First-principles data

Crystal  Symmetry  Theory  Work function [eV]
Ti3Al2O(520) surface  P4_132  r²SCAN  3.87